Simulation summary

1. trigonal Sc6Sn2O in P-3m1: a calculation of the electrons' pair interaction (RPA screening on LDA's bands) dimensionless screened Coulomb repulsion μ 0.47
2. cubic NaCd in Fd-3m: r²SCAN magnetic moment 0.00 μB/atom
3. tetragonal Fe4Zn5(301) slab in I4/mmm: r²SCAN specific surface energy 1.57 J m-2
4. Ni5ZnGa2 in Cmmm: r²SCAN shear modulus 86 GPa, elastic modulus 224 GPa
5. tetragonal Sr4Bi2O in I4mm, H interstitial defect: the study of a defect (r2SCAN+rVV10, against HSE06's band edges) defect formation energy at mid-gap under the most favorable growth conditions 1.02 eV
6. rhombohedral Li2MnBr6 in R-3: r2SCAN+rVV10 formation energy from the elements -1.20 eV per atom
7. tetragonal Zr4TaAl3 in I4/mcm: GGA-PBEsol V/N 19.3 Å^3/atom
8. HfMoN2 in P63/mmc: HSE largest atomic magnetic moment 0.66 μ_B, spontaneous magnetization 0.27 T
9. pilsenite (Bi4Te3) in R-3m, (10-14) surface: r2SCAN+rVV10 specific surface energy 0.50 J m-2
10. YZrRu2 in P4/mmm: r²SCAN magnetic moment 0.00 μB/atom
11. tetragonal Ni6InSi(111) slab in P4/mmm, nonmagnetic calculation: LDA work function φ 4.88 eV
12. trigonal RbTmW2O8 in P-3m1: HSE (remark: 4f levels left out) computed bandgap 6.28 eV
13. tetragonal Hf5MnSb2 in I4/mcm: r²SCAN V/N 20.7 Å^3/atom
14. tetragonal SrAl2Te4 in P4/nbm: r2SCAN+rVV10 shear modulus 18 GPa, elastic modulus 45 GPa
15. zinc-blende GaP in F-43m, start: r²SCAN: G0W0 from r2SCAN minimum direct gap from r²SCAN-based G₀W₀ 2.87 eV, G₀W₀/r²SCAN gap difference Eg(direct) − Eg(fundamental) 0.46 eV; vs measured: smallest direct gap = 2.9 eV
16. orthorhombic Y3Cu9Al2(100) slab in Immm: r²SCAN specific surface energy 1.49 J m-2
17. hexagonal BaAl5(21-30) slab in P6/mmm: GGA-PBEsol work function φ 3.45 eV
18. tetragonal LiPd2Ag(114) slab in I4/mmm: r²SCAN specific surface energy 1.15 J m-2
19. tetragonal Ba2InO3F(001) slab in P4/nmm: r2SCAN+rVV10 CBM depth below vacuum (semi-local functional) 0.69 eV, IE (semilocal DFT) 3.55 eV
20. LaLuO2 in R-3m, (10-14) surface: r²SCAN work function φ 2.81 eV
21. orthorhombic ZnGeN2(110) slab: r2SCAN+rVV10 VBM depth below vacuum 5.11 eV
22. tetragonal ordered Hf0.5Zr0.5O2 in P-4m2, K interstitial defect: r2SCAN, against HSE06's band edges donor transition level below the conduction band minimum 1.12 eV, deepest defect energy level (above the VBM or below the CBM, whichever is closer) 1.12 eV, acceptor charge transition level referenced to the VBM 5.37 eV
23. hexagonal La3CdAlS7 in P6_3: HSE magnetic moment 0.00 μB/atom
24. tetragonal GaTiTaO6 in P4_2nm: HSE computed bandgap 3.51 eV